crystal, system, method, remark, NN distance around Sb [Å]
an extra Sb atom in amorphous sp²-bonded BN, "charge -1, mean over cells' lowest sites", r²SCAN, this method missed its lab check; the glass is a bond-switching model; the guest binds to a flaw of the glass in some cells; an electronic state is unsure, 2.17